Simulation summary

r²SCAN run on AuPAs (P3m1, no. 156) finished: N(E) within ~0.2 eV of E_F = 0.366 states/eV per atom
LDA run on half-Heusler TiRhSb finished: B_0 = 167 GPa
PET-OMAD-S (machine-learned potential) run on AgGaCl₃Br (P1, no. 1), uniaxial strain ε = -2% along [100] finished: volume per atom = 29.3 Å³ per atom
HSE06 run on CsLiSnBr₂Cl₄ (C2, no. 5) finished: mean interatomic distance between chlorine and its 2 nearest neighbouring atoms = 2.504 angstrom, mean interatomic distance between bromine and its 2 nearest neighbouring atoms = 2.737 angstrom
PBEsol+D3(BJ) run on InB2P2Sb (P3m1) finished: E_f = 0.23 eV per atom
HSE06 run on CdAl₂O₄ (P-42m, no. 111) finished: calculated E_gap = 4.12 eV
r²SCAN run on CSi₃ (P-6m2, no. 187) finished: unit cell dimension a = 3.422 angstrom, c-axis lattice parameter = 11.69 angstrom, crystallographic density D_x = 2.697 g cm⁻³, average nearest-neighbor distance = 2.028 angstrom, min. C–1NN distance = 1.916 angstrom, distance from C to its farthest first-shell neighbor = 2.053 angstrom
SOGGA11 run on Y₂ScPt₆Pd₃ (C2/m, no. 12), (010) plane strained biaxially by +1.5% finished: N(E) within ~0.4 eV of E_F = 0.707 states/eV per atom, ΔE vs. the undeformed cell = 6.139 meV/atom, average in-plane stress (tensile positive) = 4.065 GPa
HSE06 run on La₂ScGa₂ (Immm, no. 71) finished: calculated E_gap = 0.00 eV
rVV10 run on Sn₃GeS₂Se₆ (P3m1, no. 156), uniaxial strain ε = -1.2% along [1-100] finished: lowest q = 0 optical phonon frequency ν_opt (minus sign if imaginary) = 15.96 cm⁻¹
HSE06 run on Zn2CdHgS3Se (Amm2), +2.25% biaxial strain in the (100) plane finished: unit cell dimension a = 3.947 angstrom, lattice parameter b = 8.265 angstrom, c-axis lattice parameter = 11.83 angstrom, crystallographic density D_x = 5.328 g cm⁻³, average nearest-neighbor distance = 2.451 angstrom, min. Hg–1NN distance = 2.594 angstrom
HSE06+D3 run on As₂SSe₂ (R-3m, no. 166) finished: calculated E_gap = 0.96 eV; vs observed: As2SSe2 (amorphous): optical gap 1.62 eV (298 K, photon energy where absorption coefficient is about 8 cm-1, optical transmission)
HSE06 run on CaLa₂TiO₆ (C2/m, no. 12) finished: mean Ca-site bond distance (CN = 6) = 2.282 angstrom
HSE12s run on TaTiNi₂Ge₄ (P4mm, no. 99), P = 10 GPa finished: volume per atom = 13.8 Å³ per atom
HSEsol run on Ta₅Fe (P4/mmm, no. 123) finished: net magnetic moment μ = 0.05 μB per atom
r²SCAN run on Ru₂Al₃ (I4/mmm, no. 139), uniaxial strain ε = +1% along [100] finished: lowest q = 0 optical phonon frequency ν_opt (minus sign if imaginary) = 146.6 cm⁻¹
PBEsol run on RhCu₂Ga (P4/mmm, no. 123), +3% strain along the [110] axis, no transverse cell relaxation finished: lowest q = 0 optical phonon frequency ν_opt (minus sign if imaginary) = 138.6 cm⁻¹
r2SCAN+D3(BJ) run on C₂H₃AgClN (P2₁/m, no. 11), P = 6 GPa finished: distance from Cl to its farthest first-shell neighbor = 2.433 angstrom, volume change = -19.25 %
LDA run on Sr₂Pd₂Au₂Si₃Ge (C2, no. 5) finished: volume per atom = 18.7 Å³ per atom
MN15 run on BaPb₃O₄ (I4mm, no. 107), uniaxial strain ε = -0.75% along [100] finished: calculated E_gap = 4.22 eV
rev-vdW-DF2 run on AlCdInO4 (R3m) finished: volume per atom = 12.5 Å³ per atom
r²SCAN run on BiGeTe₂ (R-3m, no. 166) finished: volume per atom = 29.7 Å³ per atom
MACE-MPA-0+D3(BJ) (machine-learned potential) run on GeSe2O6 (P21/c), +1% biaxial strain in the (100) plane (remark: doubtful: it relaxed to a cell whose proportions differ from the given one's by over 8%) finished: ΔE vs. the undeformed cell = 0.666 meV/atom, average in-plane stress (tensile positive) = 0.746 GPa
r²SCAN run on Au₄Ag (I4/mmm, no. 139) finished: N(E) within ~0.2 eV of E_F = 0.280 states/eV per atom, ħω_p (directional average) = 8.732 eV, free-carrier plasma energy in the ab plane = 9.057 eV, intraband plasma energy for polarisation parallel to the c axis = 8.043 eV, orientation-averaged ρλ product = 8.972 10⁻¹⁶ Ω m², resistivity–mean free path product in the basal plane = 8.332 10⁻¹⁶ Ω m²